Calculated properties

1. a Si dangling bond (backed by three Si) near the interface of SiO2 on Si0.75Ge0.25(001) strained to Si, 0.8 Å into the Si0.75Ge0.25 from interface 2, total charge 0, reaction: Si• + HCl → Si-Cl + H: RPBE + transition-state theory with a kT/h prefactor (remark: one path at one site in one model; the released atom ends up bonded, not free; not checked against measurements) log10 of the backward rate constant in s⁻¹, including ZPE correction, at 125 °C 2.2, log10 of the backward rate constant in s⁻¹, including ZPE correction, at 400 °C 6.8
2. oxygen vacancy near the a-HfO2/a-InGaZnO4 interface, 0.7 Å into the amorphous HfO2 from interface 2, total charge 0, reaction: the O vacancy + H2 → 2 H on its cations: HISS + transition-state theory with a kT/h prefactor (remark: one path at one site in one model; not checked against measurements) log10 of the backward rate constant in s⁻¹, including ZPE correction, at 125 °C -5.8, log10 of the backward rate constant in s⁻¹, including ZPE correction, at 400 °C 2.1
3. regular Si-Si bond near the SiO2/Si(001) interface (model 3), 1.6 Å into the Si from interface 1, total charge 0, reaction: Si-Si + H2 → Si-H + H-Si: HSE06 + transition-state theory with a kT/h prefactor (remark: one path at one site in one model; not checked against measurements) log10 of the backward rate constant in s⁻¹, including ZPE correction, at 125 °C -6.9, log10 of the backward rate constant in s⁻¹, including ZPE correction, at 400 °C 1.4
4. C DB backed by three Si atoms near the interface of SiO2 with the polar faces of 4H-SiC, interface model 4, 0.8 Å into the 4H-SiC from interface 2, the C face, (000-1), of 4H-SiC against SiO2, total charge 0, reaction: C• + H2 → C-H + H: r²SCAN+rVV10 + transition-state theory with a kT/h prefactor (remark: one path at one site in one model; the products have a lower arrangement; the same calculation in HSE06 missed its lab check) log10 of the backward rate constant in s⁻¹, including ZPE correction, at 125 °C 8.2, log10 of the backward rate constant in s⁻¹, including ZPE correction, at 400 °C 10.4